Simulation summary

| Compound | Symmetry | Case | Theory | Calculated energy gap [eV] | experiment |
|---|---|---|---|---|---|
| HfRhCo4 | F-43m | cell parameters taken from NbRhCo4 | PBEsol+DMFT | 0.00 | - |
| cubic BAs | F-43m | - | HSE | 1.83 | band gap 1.81 eV (cubic) |
| NbV2S3 | R32 | - | SCAN | 0.00 | - |
| Sc6SiGeC2 | Fm-3m | +0.8% (001) biaxial strain | HSE | 0.00 | - |